First-principles data

| Formula | Symmetry | Case | Method | Density [g/cm³] | Mean distance to the nearest neighbour [Å] | Mean distance from the Si site to its 6 nearest neighbours [Å] |
|---|---|---|---|---|---|---|
| HfSiS4 | I-4m2 | at 5 GPa | PBEsol | 4.463 | 2.279 | 2.292 |